[r2SCAN] (101) Mg4RhCu surface [I422], Mg-terminated, with Cu beneath and, on the other side, Mg-terminated, with Rh beneath: average surface energy = 1.18 J/m², azimuthally averaged mean surface stress (tensile > 0) = 0.4 N/m
[r2SCAN] (101) ZrTiAs surface [I4/mmm], Zr-terminated, with Ti beneath and, on the other side, As-terminated, with Ti beneath: average surface energy = 2.06 J/m², azimuthally averaged mean surface stress (tensile > 0) = 2.8 N/m
[r2SCAN] (310) Ge3N4 surface [I-43d], Ge-terminated, with 2 Ge beneath and, on the other side, terminated by 2 Ge, with N beneath: average surface energy = 2.28 J/m², filled surface-state position with respect to the VB maximum = 0.52 eV, unoccupied surface-state depth (Ec − Ess) = 1.48 eV, azimuthally averaged mean surface stress (tensile > 0) = 0.1 N/m
[r2SCAN] (0001) In5Bi surface [R32], terminated by a half-occupied layer of In, with Bi beneath and, on the other side, terminated by a half-occupied layer of In, with 3 In beneath: average surface energy = 0.31 J/m², azimuthally averaged mean surface stress (tensile > 0) = 0.6 N/m
[r2SCAN] (001) RhPtIn4 surface [P4/mmm], Pt-terminated, with 2 In beneath and, on the other side, terminated by 2 In, with Rh beneath: average surface energy = 1.27 J/m², azimuthally averaged mean surface stress (tensile > 0) = 0.3 N/m
[r2SCAN+rVV10] (10-14) ordered Mg0.5Cd0.5Se surface [R3m], terminated by a half-occupied layer of MgCd, with 2 Se beneath: average surface energy = 0.74 J/m², filled surface-state position with respect to the VB maximum = 0.34 eV, azimuthally averaged mean surface stress (tensile > 0) = -0.3 N/m
[r2SCAN+rVV10] (010) ordered Hg0.5Cd0.5Se surface [Pmn21], HgSe-terminated, with HgSe beneath and, on the other side, CdSe-terminated, with CdSe beneath: average surface energy = 0.34 J/m², azimuthally averaged mean surface stress (tensile > 0) = 0.3 N/m
[r2SCAN] VW2MnB4 [Pmm2], (100) surface, ending in WMnB2 over VWB2 and, on the other side, ending in VWB2 over WMnB2: average surface energy = 3.59 J/m², azimuthally averaged mean surface stress (tensile > 0) = 2.8 N/m
[r2SCAN+rVV10] (100) C2H10F10N2Np2 surface [C2/c], F-terminated, with 2 F beneath and, on the other side, H-terminated, with F beneath: average surface energy = 0.60 J/m², unoccupied surface-state depth (Ec − Ess) = 0.18 eV, azimuthally averaged mean surface stress (tensile > 0) = 0.8 N/m
[r2SCAN] (100) SrCaTi2O6 surface [Pmc21], CaO-terminated, with O beneath and, on the other side, O-terminated, with Ti beneath: average surface energy = 1.24 J/m², filled surface-state position with respect to the VB maximum = 1.16 eV, unoccupied surface-state depth (Ec − Ess) = 0.22 eV, azimuthally averaged mean surface stress (tensile > 0) = 0.9 N/m
[r2SCAN] (100) La2Pt3CuSi4 surface [P-4m2], LaPt2Si2-terminated, with LaPtCuSi2 beneath and, on the other side, LaPtCuSi2-terminated, with LaPt2Si2 beneath: average surface energy = 1.39 J/m², azimuthally averaged mean surface stress (tensile > 0) = 2.3 N/m
[r2SCAN] AgScSnS4 [Imma], (001) surface, ending in Ag over 2 S and, on the other side, ending in Sn2S4 over Ag: average surface energy = 0.49 J/m², filled surface-state position with respect to the VB maximum = 0.14 eV, azimuthally averaged mean surface stress (tensile > 0) = 0.6 N/m
[r2SCAN] (101) CuGaSeS surface [I212121], Se-terminated, with Ga beneath and, on the other side, Cu-terminated, with S beneath: average surface energy = 0.51 J/m², azimuthally averaged mean surface stress (tensile > 0) = -0.1 N/m
[r2SCAN] (101) LaCoAl4 surface [Pmma], La-terminated, with Al beneath and, on the other side, Al-terminated, with La beneath: average surface energy = 1.51 J/m², azimuthally averaged mean surface stress (tensile > 0) = 1.8 N/m
[r2SCAN] Sr5V3O12(O2) [P63/m], (10-11) surface, terminated by 2 O (out of 3 O), with a half-occupied layer of Sr, O, 2 O (out of 3 O) and SrVO beneath and, on the other side, terminated by O (out of 3 O), with a half-occupied layer of Sr, O, O (out of 3 O) and SrVO beneath: average surface energy = 0.71 J/m², azimuthally averaged mean surface stress (tensile > 0) = 0.3 N/m
[r2SCAN] (100) VMnNiPt surface [Pmmm], VPt-terminated, with MnNi beneath and, on the other side, MnNi-terminated, with VPt beneath: average surface energy = 2.40 J/m², azimuthally averaged mean surface stress (tensile > 0) = 1.4 N/m